Simulation summary

Calculations on substitutional tungsten on the hafnium site in polar orthorhombic HfO2 (space group #29) (charge state 0, total spin 1, approximate point group C1) with hybrid DFT (HSE06) (remark: the electron may be partly the host's own) yield a total net spin on hafnium atoms of 0.06 electrons, a total net spin on oxygen atoms of 0.41 electrons and a total net spin on tungsten atoms of 1.53 electrons.